DFT results

| compound | space group | system | theory | result |
|---|---|---|---|---|
| cubic GaLa3O | Pm-3m, No. 221 | (110) slab, top layer half a plane of La, then LaGaO | r2SCAN+rVV10 | shift of the outer La atoms toward the vacuum, relative to the slab midplane -0.37 angstrom |
| Pd0.25Rh0.75Te | P63/mmc, No. 194 | configurationally random alloy | DFT (r2SCAN) | average NN distance d(Pd–Pd) 2.80 angstrom; average palladium–rhodium nearest-neighbour (NN) separation 2.85 angstrom; average palladium–tellurium nearest-neighbour (NN) separation 2.80 angstrom; average NN distance d(Rh–Rh) 2.87 angstrom; average rhodium–tellurium nearest-neighbour (NN) separation 2.73 angstrom |